calcite-type nickel carbonate, +1% biaxial strain in the (0001) plane / r²SCAN / net magnetization: 0.00 Bohr magnetons per atom
orthorhombic titanium hafnium vanadium silicide Ti2HfVSi8 (space group C222) / GGA-PBE / calculated band gap: 0.00 eV
TaZrTi2Si8 (space group Amm2) / LDA (remark: doubtful: it includes the strain energy of another functional's geometry) / formation enthalpy: -0.62 eV atom⁻¹
zinc-blende boron phosphide (space group F-43m), -4.5% biaxial strain in the (111) plane, other dimensions held / GFN1-xTB (tight binding) / elastic strain energy: 73.18 meV atom⁻¹ / avg. in-plane stress (+ = tension): -24.11 GPa
trigonal Fe5Pd intermetallic (space group P-3m1) / revTPSS / net magnetization: 2.32 Bohr magnetons per atom
tetragonal Co8GeN (space group P-42m) / LDA (remark: doubtful: it includes the strain energy of another functional's geometry) / formation enthalpy: 0.28 eV atom⁻¹
Cd3Zn (space group Pm-3m) / LAK (remark: doubtful) / average band velocity magnitude at EF: 15.04 10⁵ m/s
rock-salt LaSb (space group Fm-3m) / LDA / electronic density of states near the Fermi level (within about 0.2 eV): 0.137 states/eV per atom